{"formula": "Pt-site Ru in free-standing 1T-PtS2 single layer", "xc": "HSE06 hybrid DFT", "remark": "a charge is only barely stable; such values missed their lab check", "(+1/0) level relative to the valence band maximum [eV]": 0.07, "(+1/0) level's depth below the conduction band minimum [eV]": 2.61, "Fermi-level position of the +1/0 charge-state transition, with the vacuum level as zero [eV]": -6.94}
{"formula": "indium gallium zinc oxide (ZnInGaO4)", "sg": "R3m, no. 160", "case": "lithium-on-zinc substitution (Li_Zn)", "xc": "DD-RSH-CAM", "remark": "the host's gap may be too wide; this method missed its lab check", "(+3/+2) level relative to the valence band maximum [eV]": 0.82, "(+3/+2) level's depth below the conduction band minimum [eV]": 3.64}
{"formula": "hafnium adatom on a free-standing trigonal-prismatic (2H) MoS2 monolayer", "xc": "rev-vdW-DF2", "remark": "the same atoms are lower as another defect; such values missed their lab check", "(+2/+1) level relative to the valence band maximum [eV]": -0.13, "(+2/+1) level's depth below the conduction band minimum [eV]": 1.86, "Fermi-level position of the +2/+1 charge-state transition, with the vacuum level as zero [eV]": -6.29, "(+1/0) level relative to the valence band maximum [eV]": 0.72, "(+1/0) level's depth below the conduction band minimum [eV]": 1.00, "Fermi-level position of the +1/0 charge-state transition, with the vacuum level as zero [eV]": -5.44}
{"formula": "beta-Si3N4", "sg": "P63/m", "case": "interstitial H next to interstitial H, in its lowest form at each charge", "xc": "DD-r²SCAN", "remark": "the pair may not be bound; not checked against measurements", "(+2/0) level relative to the valence band maximum [eV]": 1.82, "pressure coefficient of ε(+2/0) − E_V [meV/GPa]": -11, "pressure coefficient of the energy separation from the (+2/0) level up to the CBM [meV/GPa]": 25}
{"formula": "ferroelectric orthorhombic hafnium oxide", "case": "cobalt interstitial (Co_i)", "xc": "DD-RSH-CAM", "remark": "a lower state may be missing; less sure for a partly filled d or f shell; this method missed its lab check", "(+3/+2) level relative to the valence band maximum [eV]": 1.19, "(+3/+2) level's depth below the conduction band minimum [eV]": 5.92, "(+2/+1) level relative to the valence band maximum [eV]": 4.41, "(+2/+1) level's depth below the conduction band minimum [eV]": 2.69, "(+1/0) level relative to the valence band maximum [eV]": 5.54, "(+1/0) level's depth below the conduction band minimum [eV]": 1.56}
{"formula": "Sb_W defect in a free-standing 2H-WSe2 monolayer", "xc": "dielectric-dependent range-separated hybrid r²SCAN", "remark": "a charge is only barely stable; such values missed their lab check", "(−1/−2) level relative to the valence band maximum [eV]": 2.52, "(−1/−2) level's depth below the conduction band minimum [eV]": 0.05, "Fermi-level position of the -1/-2 charge-state transition, with the vacuum level as zero [eV]": -3.24}
{"formula": "germanium-I", "case": "iridium at a substitutional site (Ir_Ge)", "xc": "DD-RSH-CAM", "remark": "an unsure finite-size correction; spin-orbit coupling matters here, and is left out; less sure for a partly filled d or f shell; this method missed its lab check", "(0/−1) level relative to the valence band maximum [eV]": 0.35, "(0/−1) level's depth below the conduction band minimum [eV]": 0.36}
{"formula": "diamond cubic silicon", "sg": "Fd-3m, no. 227", "case": "zinc at a substitutional site neighboring boron at a substitutional site (Zn_Si–B_Si), most stable geometry for each charge state", "xc": "HSE06 hybrid DFT", "remark": "the pair may not be bound", "(−1/−2) level relative to the valence band maximum [eV]": 0.82, "pressure coefficient of ε(-1/-2) − E_V [meV/GPa]": -32, "pressure coefficient of the energy separation from the (-1/-2) level up to the CBM [meV/GPa]": 15}